DFT results

With DD-PBE0 on HSE06 geometries, we obtain for the (V_N + Li_Ga) complex in hexagonal GaN (charge 0, spin 1/2, about Cs symmetry, nucleus: Ga with 3 N at 1.89 to 1.90 Å, 3.47 Å from the atom with the most spin) (remark: this charge is never the stable one; the isotropic part lacks core polarization) an isotropic ⁶⁹Ga hyperfine coupling a of 57.2 MHz and an axial ⁶⁹Ga hyperfine coupling b (A∥ = a + 2b) of 27.8 MHz. With r2SCAN on HSE06 geometries, we obtain for Os_Ga in beta-Ga₂O₃ (charge +1, spin 1, on the Ga site with 6 O at a mean 2.00 Å, about Cs symmetry, nucleus: Ga with 6 O at 1.92 to 2.09 Å, 3.11 Å from the atom with the most spin, mean of 2 alike) (remark: the isotropic part lacks core polarization; in a test radical the isotropic part was over 25% off the all-electron value) an isotropic ⁶⁹Ga hyperfine coupling a of -18.6 MHz and an axial ⁶⁹Ga hyperfine coupling b (A∥ = a + 2b) of 0.42 MHz.